DFT results

BaMnNiP2 (I-4m2)
functional: r²SCAN
bulk modulus: 95 GPa

YSeS (P1)
functional: r²SCAN
bulk modulus: 68 GPa

Ba4Mg4Bi2SbAsH4 (Pm)
functional: PBEsol
bulk modulus: 34 GPa

CrAsS4 (C2/m)
functional: r2SCAN+rVV10
bulk modulus: 33 GPa

TaAlCoCu3 (R3m)
functional: EAM (force field)
bulk modulus: 131 GPa

HfAgAu3 (Amm2)
functional: PET-MAD-S 1.6 (machine-learned potential)
bulk modulus: 124 GPa

RbKMg2BiSb (Imm2)
functional: r²SCAN
bulk modulus: 22 GPa

CaTi2In4 (I4/mmm)
functional: HSE06
bulk modulus: 75 GPa

Zr5Ru4Ni (P4/mmm)
functional: MACE-MPA-0 (machine-learned potential)
bulk modulus: 169 GPa

Cu3NiSe4 (P-43m)
functional: PBEsol
bulk modulus: 29 GPa

Ta3NbP8 (P1)
functional: MACE-MPA-0 (machine-learned potential)
bulk modulus: 154 GPa

Cd2Hg4Se3S3 (P1)
functional: MACE-MPA-0+D3(BJ) (machine-learned potential)
bulk modulus: 50 GPa